## 6H-SrIrO3 [C2/c]
PBEsol results
net magnetic moment μ: 0.00 Bohr magnetons per atom

## OsZn15Sn16As24N8 [P1]
r2SCAN results
net magnetic moment μ: 0.00 Bohr magnetons per atom

## MgZn3Te4 [I-42m]
HSE06 results
net magnetic moment μ: 0.00 Bohr magnetons per atom

## NbTeS [R3m]
r2SCAN+rVV10 results
remark: the magnetic order is undecided
net magnetic moment μ: 0.26 Bohr magnetons per atom

## Cr3Au5 [Cmmm]
r2SCAN+rVV10 results
net magnetic moment μ: 0.59 Bohr magnetons per atom

## Ca7CdGe16O40 [P1]
HSE06 results
net magnetic moment μ: 0.00 Bohr magnetons per atom

## Ag16Ge7O20(CO4) [P1]
HSE06 results
net magnetic moment μ: 0.00 Bohr magnetons per atom

## Ba2NiScAsO3 [P4/nmm]
r2SCAN results
net magnetic moment μ: 0.00 Bohr magnetons per atom

## SnTe5 [C2]
r2SCAN results
net magnetic moment μ: 0.00 Bohr magnetons per atom

## Mn4Si7 [P-4c2]
PBEsol results
net magnetic moment μ: 0.00 Bohr magnetons per atom

## Rh4Ga13 [C2/m]
revTPSS results
net magnetic moment μ: 0.00 Bohr magnetons per atom

## La7GaNb24O72 [P1]
PBEsol results
net magnetic moment μ: 0.00 Bohr magnetons per atom

## Cu2MgSiSe3S [Cm]
HSE06 results
net magnetic moment μ: 0.00 Bohr magnetons per atom

## HfCd8Sn3Ge4P16 [I-4]
r2SCANh results
net magnetic moment μ: 0.00 Bohr magnetons per atom

## Cu2HgSiTe2Se2 [P1]
r2SCAN results
net magnetic moment μ: 0.00 Bohr magnetons per atom

## CuZn3 [P63/mmc]
r2SCAN results
net magnetic moment μ: 0.00 Bohr magnetons per atom

## Ti3Ga2N [P4132]
r2SCAN results
net magnetic moment μ: 0.00 Bohr magnetons per atom

## Sc17TiIr6O36 [P1]
r2SCAN results
remark: the magnetic order is undecided
net magnetic moment μ: 0.02 Bohr magnetons per atom

## Ti2Ni3Cu3 [Pmm2]
r2SCAN results
net magnetic moment μ: 0.00 Bohr magnetons per atom

## TlGeF3 [P1]
r2SCAN+rVV10 results
net magnetic moment μ: 0.00 Bohr magnetons per atom

## alpha-NiMoO4
r2SCAN results
net magnetic moment μ: 0.00 Bohr magnetons per atom

## Ho6Cu2Al [Immm]
r2SCAN results
remark: 4f moments left out
net magnetic moment μ: 0.00 Bohr magnetons per atom

## Mn7Si3O14 [P21]
r2SCAN results
net magnetic moment μ: 0.00 Bohr magnetons per atom

## Zr4TaN4 [I4/m]
r2SCAN+rVV10 results
net magnetic moment μ: 0.00 Bohr magnetons per atom

## InGaS3 [Cmc21]
rev-vdW-DF2 results
net magnetic moment μ: 0.00 Bohr magnetons per atom

## LiCe3Se4 [Pm-3m]
r2SCAN+rVV10 results
remark: the magnetic order is undecided
net magnetic moment μ: 0.44 Bohr magnetons per atom

## CuSn3Ge8Te12 [Cm]
r2SCAN+rVV10 results
net magnetic moment μ: 0.00 Bohr magnetons per atom

## Sr2Sc2O5 [Pbam]
r2SCAN results
net magnetic moment μ: 0.00 Bohr magnetons per atom

## Cs2VSe3 [Cmcm]
r2SCAN+rVV10 results
remark: the magnetic order is undecided
net magnetic moment μ: 0.17 Bohr magnetons per atom

## ordered ZnSe0.2S0.8 [I-4]
HSE06 results
net magnetic moment μ: 0.00 Bohr magnetons per atom

## Rb2Ca(CO3)2 [R-3m]
r2SCAN results
net magnetic moment μ: 0.00 Bohr magnetons per atom

## CoNi7Si8 [P-1]
PBEsol results
net magnetic moment μ: 0.00 Bohr magnetons per atom